formula; system; method; remark; A_iso(¹³⁹La) [MHz]; ¹³⁹La dipolar hyperfine term A_dip (A∥ = A_iso + 2A_dip) [MHz]
hexagonal lanthanum(III) oxide; Si(La) defect, charge 0, spin 1/2, about Cs symmetry, nucleus: La with 7 O at 2.39 to 2.85 Å, with the most spin, mean of 2 alike; PBEsol on HSE06 geometries; "hardly checked against measurements for such a metal; this charge is never the stable one; probably depends on the cell's size; the orbital term is left out, and may be large; the isotropic part lacks core polarization"; 34.5; 10.2